We ran optB86b-vdW on r2SCAN geometries on vacancy-mediated titanium diffusion in Nb4N3 (space group I4/mmm, #139) (at a Nb lattice site with a paired Nb vacancy, rich limits bounded by the pure elements or by spontaneously forming vacancies, no competing compounds included) (remark: the same calculation in r2SCAN missed its lab check; diffusion in real samples may be far faster) and found that its activation energy of diffusion with equilibrium vacancies, Nb-rich is 5.58 eV and its activation energy of diffusion with equilibrium vacancies, N-rich is 3.57 eV. We ran RPBE on r2SCAN geometries on Be migration by the vacancy mechanism in Ni2Al3 (space group P-3m1) (on Al's site, paired with a vacancy of Al, rich limits set by the pure elements or spontaneous vacancies, ignoring other compounds) (remark: the same calculation in r2SCAN missed its lab check; an upper bound; diffusion in real samples may be far faster) and found that its activation energy of diffusion with equilibrium vacancies, Ni-rich is 2.77 eV and its activation energy of diffusion with equilibrium vacancies, Al-rich is 3.76 eV. We ran optB86b-vdW on r2SCAN geometries on Nb migration by the vacancy mechanism in RuSi (space group Pm-3m) (on Si's site, paired with a vacancy of Si, rich limits set by the pure elements or spontaneous vacancies, ignoring other compounds) (remark: the same calculation in r2SCAN missed its lab check; may not be converged with the cell's size; diffusion in real samples may be far faster) and found that its activation energy of diffusion with equilibrium vacancies, Ru-rich is 3.50 eV and its activation energy of diffusion with equilibrium vacancies, Si-rich is 4.10 eV.